## β-Ga$_{2}$O$_{3}$, C substituting for O next to an O vacancy, charge +1, spin 1/2, on the O site with 3 Ga at a mean 1.91 Å and the O site with 4 Ga at a mean 2.01 Å, about Cs symmetry, nucleus: Ga with 4 O at 1.79 to 2.04 Å, part of the defect, 4.96 Å from the atom with the most spin
r²SCAN on HSE06 geometries results
remark: this charge is never the stable one
quadrupole coupling eQVzz/h of ⁶⁹Ga: 59.7 MHz
net spin on the atom (in its Voronoi cell): 0.000 electrons

## Hf_Mo+V_S defect complex in free-standing 2H-MoS$_{2}$ single layer
rev-vdW-DF2 results
remark: a lower bound, as the guest's own compounds aren't counted; not checked against measurements
formation energy when neutral (Mo-rich, with Hf from hcp Hf): 1.16 eV
formation energy when neutral (S-rich, with Hf from hcp Hf): -0.17 eV

## oxygen vacancy (V_O) in the vicinity of the Al$_{2}$O$_{3}$/Al$_{0.25}$Ga$_{0.75}$N(0001) interface, depth 1.1 Å in a-Al$_{2}$O$_{3}$ from interface 2 with the N face (000$\bar{1}$) of Al$_{0.25}$Ga$_{0.75}$N
HISS results
remark: one site in one model; shallow levels aren't counted; a nearby site is lower; a lower state of another sort isn't counted; the defect moves or rebonds away from this site; a lower structure may be missing
stable charge with the Fermi level at the VBM of Al0.25Ga0.75N: 2 e
stable charge with the Fermi level at the CBM of Al0.25Ga0.75N: -1 e

## N-for-O substitution in amorphous Ga-Zn oxide with 1 Ga to every 1 Zn, parent site O, CN = 4: Ga (1.91 Å), Zn (1.98, 2.00, 2.02 Å)
HSE06 results
remark: a learned potential made the glass; not checked against measurements, and a related check on crystals missed; one site in one model
reaction energy of filling the O vacancy (negative if favourable) (from ½N2, charge 0 when empty and -1 when filled, Fermi level at the conduction band minimum): -0.30 eV
reaction energy of filling the O vacancy (negative if favourable) (from ½N2, charge +2 when empty and -1 when filled, Fermi level at the conduction band minimum): 0.36 eV

## wurtzite AlN alloyed with Be and Sn at 25% and 25% of the cation sites, respectively, σ = 0, single SQS configuration, Al$_{24}$Be$_{12}$Sn$_{12}$N$_{48}$
HSE06 results
remark: the same calculation in r2SCAN+rVV10 missed its lab check
optical permittivity perpendicular to c: 4.89
optical permittivity along c: 5.07

## glassy Si$_{3}$N$_{4}$, one He atom, deepest energy well in a single cell, centered 2.61 Å from the closest atom of the undisturbed matrix, with a closest contact of 2.63 Å between He and N
r²SCAN+rVV10 results
remark: not checked against measurements; a learned potential made the glass
solution energy (from the free gas, negative if bound): 0.11 eV
zero-point correction to the solution energy: 0.05 eV

## amorphous TiO$_{2}$ surface bearing 4.1 OH groups per nm², reaction O-H* + HfCpCl3 → O-Hf(C5H5)Cl2* + HCl (HfCpCl3 = trichloro(cyclopentadienyl)hafnium), in-plane cell area 1.46 nm²
optB88-vdW//r²SCAN+rVV10 results
remark: not checked against measurements; one patch of a glass that a learned potential made
reaction energy (from the separated reactants to the adsorbed products): -1.32 eV
reaction energy (from the separated reactants to the separated products): -0.78 eV
desorption energy of the gaseous product: 0.54 eV

## Fe interstitial inside the layer of free-standing monolayer 2H-MoSe$_{2}$
r²SCAN+rVV10 results
remark: the same atoms are lower as another defect; not checked against measurements
formation energy when neutral (from bcc Fe): 3.47 eV